Within ωB97X-D3(BJ), gaseous RhH(chd)⁺ (doublet, rearranged, cation of: (1,3-cyclohexadiene)hydridorhodium) is found to have a shortest Rh-H distance of 2.752 Å and a shortest Rh-C distance of 2.096 Å.